First-principles data

We ran r2SCAN+rVV10 on polar orthorhombic Hf$_{0.5}$Zr$_{0.5}$O$_{2}$ (space group 29) with cation-site Sr at 6.25% and compensating O vacancies on 3.12% of the O sublattice ((111) film with ε$_{xx}$ = ε$_{yy}$ = +2% in the film plane, one Hf$_{15}$Zr$_{15}$Sr$_{2}$O$_{62}$ SQS supercell, all polar units switched together via the tetragonal phase) (remark: not checked against measurements; the tetragonal structure is distorted; the reversed state isn't stable) and found that its energy barrier to the tetragonal phase is 2.0 meV per formula unit.
When polar orthorhombic (Pca21) Hf0.5Zr0.5O2 with Y on 12.5% of the cation sites and compensating vacancies on 3.12% of the O sites ((001) film at +2% biaxial strain, one quasi-random Hf14Zr14Y4O62 cell, uniform polarization reversal through the tetragonal structure) is calculated with r2SCAN+rVV10 (remark: not checked against measurements; the tetragonal structure is distorted; the reversed state isn't stable), the energy barrier to the tetragonal phase is 22.7 meV per formula unit.